Sr3CaGe2O8 in Amm2 was studied in MACE-MPA-0 (machine-learned potential), where its ΔEf equals -2.6 eV per atom.
Within HSE06 hybrid DFT, In3GaAl2P6 in C222 is found to have a ΔEf of -0.5 eV per atom.